BP0.492As0.508 [F-43m], random alloy
functional: hybrid DFT (HSE06)
theoretical band gap with SOC: 1.83 eV
theoretical bowing constant of the band gap: 0.10 eV

chalcopyrite BeSnAs₂, (101) slab, terminated by a half-occupied layer of As over Sn
functional: DFT (r2SCAN)
outward relaxation of surface As atoms relative to the slab center: -0.30 angstrom

orthorhombic Ca₂BiO₂(AsO₄) [Cmc2₁], antisite Bi on the Ca sublattice (BiCa)
functional: DD-RSH-CAM
ε(-/+) − E_v: 4.26 eV
E_c − ε(-/+): 1.55 eV

cubic Ni₂NbSn [Fm3̄m], (100) slab, terminated by NbSn over 2 Ni and, on the other side, terminated by 2 Ni over NbSn
functional: DFT (r2SCAN)
average surface energy: 1.99 J/m²
half the trace of the mean surface stress tensor (tensile positive): 2.1 N/m

rocksaline MgMoN₂, (0001) slab, terminated by a half-occupied layer of Mg over N
functional: DFT (r2SCAN)
workfunction: 3.16 eV

tetragonal PrCuAl₃ [I4mm], (101) slab, terminated by a half-occupied layer of Pr over Al and Al
functional: DFT (r2SCAN)
workfunction: 3.17 eV

tetragonal Cu₂GaBS₄ [I4̄], N substituting for S (NS), growth conditions most conducive to defect formation
functional: r²SCAN with HSE06 band edges
remark: further charges may be stable
defect formation energy with E_F halfway between the VBM and CBM: 2.43 eV

orthorhombic Ti₃Sn₇O₂₀ [Cmmm], pair of Sn_Ti and Ti_Sn antisite defects, charge: 0
functional: DFT (r2SCAN)
close anti-site pair energy: -0.11 eV

chalcopyrite CdSiP₂, Li substituting for Cd (LiCd), growth conditions most conducive to defect formation
functional: r²SCAN with HSE06 band edges
defect formation energy with E_F halfway between the VBM and CBM: 0.26 eV

Ti2Pt2GaSb [I-42d], (001) surface, ending in 2 Pt over Ti2GaSb, from the bulk band edges
functional: DFT (r2SCAN)
electron affinity χ: 4.10 eV

rhombohedral Y₆WO₁₂ [R3̄], O vacancy hopping, ion charge: -2, path: the easiest
functional: HSE06 on a learned potential's paths
barrier height for migration: 1.05 eV

orthorhombic BaLaAuSeS₂ [Cmcm], S vacancy (VS), growth conditions most conducive to defect formation
functional: r²SCAN+rVV10 with HSE06 band edges
remark: further charges may be stable
formation energy (charge +2, Fermi level at VBM): 0.94 eV
formation energy (charge +1, Fermi level at VBM): 1.70 eV
formation energy (charge 0, Fermi level at VBM): 2.23 eV

In₀.₂₄₄Al₀.₇₅₆Sb [F4̄3m], randomly substituted solid solution
functional: r²SCAN+rVV10
mixing energy per atom (ΔE_mix): 4.6 meV atom⁻¹
regular solution parameter Ω: 0.050 eV per shared site
density: 4.65 g/cm³
relative volume of mixing ΔV_mix/V_Vegard: -0.3 %

orthorhombic BaLa₂Te₄ [Cmcm], (100) slab, terminated by BaLa₂Te₄ over BaLa₂Te₄, from the bulk band edges
functional: hybrid DFT (HSE06)
electron affinity χ: 4.19 eV

monoclinic AgInTeS [Cc], Te vacancy (VTe)
functional: DD-RSH-CAM
ε(0/2+) − E_v: 0.42 eV
E_c − ε(0/2+): 1.01 eV

tetragonal Cs₃ZnH₅ [I4/mcm], Zn vacancy (VZn)
functional: r²SCAN with HSE06 band edges
remark: further charges may be stable
ε(0/2+) − E_v: 1.63 eV
E_c − ε(0/2+): 2.08 eV
ε(2-/0) − E_v: 2.82 eV
E_c − ε(2-/0): 0.88 eV

tetragonal Ba₂CaWO₆ [I4/m], antisite Ca on the Ba sublattice (CaBa)
functional: DD-RSH-CAM
remark: further charges may be stable
ε(0/2+) − E_v: 1.73 eV
E_c − ε(0/2+): 3.85 eV

diamond-cubic Ge [Fd-3m], C on Ge's site next to P on Ge's site
functional: hybrid DFT (HSE06)
remark: shallow levels aren't counted
q_max (most positive stable charge): 1 e
minimum stable defect charge q: -1 e

hexagonal GeNb₃S₆ [P6₃/mcm], (0001) slab, terminated by a half-occupied layer of Ge over 3 S
functional: DFT (r2SCAN)
outward relaxation of surface Ge atoms relative to the slab center: -0.45 angstrom

orthorhombic CaZrO₃, Li substituting for Ca (LiCa)
functional: r²SCAN with HSE06 band edges
PL FWHM (300 K, electron capture, initial charge 0): 0.68 eV

AgZn2AlTe4 [I-42m], Te vacancy, in the growth that favours it most
functional: r²SCAN+rVV10 with HSE06 band edges
formation energy (charge +2, Fermi level at VBM): 1.60 eV
formation energy (charge +1, Fermi level at VBM): 2.74 eV
formation energy (charge 0, Fermi level at VBM): 2.42 eV
formation energy (charge -1, Fermi level at VBM): 3.88 eV
formation energy (charge -2, Fermi level at VBM): 5.47 eV
formation energy (charge -3, Fermi level at VBM): 8.08 eV

SnTe3O8 [Ia-3], Sb on Te's site
functional: DD-RSH-CAM
ε(0/+) − E_v: 1.95 eV
E_c − ε(0/+): 3.86 eV
ε(-/0) − E_v: 2.26 eV
E_c − ε(-/0): 3.55 eV

Pd2Si [P-62m], dilute Te solute
functional: DFT (r2SCAN)
remark: it replaces Si; with a chemical potential of -1.28 eV for the replaced atom
heat of solution with respect to the pure elemental solute: 0.05 eV

tetragonal Mg₄TeSe₂S [P4̄m2], N substituting for Se (NSe), growth conditions most conducive to defect formation
functional: r²SCAN+rVV10 with HSE06 band edges
remark: further charges may be stable
defect formation energy with E_F halfway between the VBM and CBM: 1.17 eV